DFT results

According to r2SCAN+rVV10, the etch step (*N)2(*NH)SiF + HF(g) + NH3(g) → (*N)2SiF2 + *NH2 + NH3(g) (HF breaking the Si-N back bond (to *NH), with NH3 as the proton's relay) on NH2/NH-terminated a-Si3N4 (4.3 NH2 nm⁻², 4.3 NH nm⁻²) (Si center, neighbors before reaction F (1.61 Å), N (1.70 Å), N (1.78 Å) and N (1.82 Å), scission of the 1.70 Å bond, 1.16 nm² cell) (remark: a proton is already shared or passed in the adsorbed state; one patch of a glass that a learned potential made; one site of one small amorphous model; the surface is metastable, as it has a lower form) has a zero-point correction to the co-adsorption energy of both molecules before reaction of 0.18 eV.

According to r2SCAN+rVV10, the etch step (*O)3Si(OH) + HF(g) + NH3(g) → (*O)2SiF(OH) + *OH + NH3(g) (HF breaking the Si-O back bond, with NH3 as the proton's relay) on α-cristobalite SiO2(101) with 4.9 single silanols per nm² (1.63 nm² cell) (remark: a proton is already shared or passed in the adsorbed state; other bonds change too) has a zero-point correction to the co-adsorption energy of both molecules before reaction of 0.27 eV.

At the r2SCAN+rVV10 level, the etch step *GaF + *N + HF(g) + H2O(g) → *GaF-F + *N-H + H2O(g), where F is shared with Ga (HF splitting its H-F bond over GaF and N, with H2O as the proton's relay) on GaN(0001), with three F for every four top Ga atoms (at a site where one N atom starts bonded to Ga at 1.95, Ga at 1.97, Ga at 1.98, Ga at 1.99 Å, 1.05 nm² cell) (remark: other bonds change too; the polar slab has an unscreened field) shows a zero-point correction to the co-adsorption energy of both molecules before reaction of 0.22 eV.

According to r2SCAN+rVV10, the etch step (*Ge)(*GeH)GeF2 + HF(g) + HF(g) → (*GeH)GeF3 + *GeH + HF(g) (HF breaking the Ge-Ge back bond, with a second HF as the proton's relay; once the site has reacted with 1 HF) on Ge(110), with one H on each top Ge atom (1.36 nm² cell) has a zero-point correction to the co-adsorption energy of both molecules before reaction of 0.15 eV and a zero-point correction to the reaction energy (from the separated reactants to the separated products) of 0.01 eV.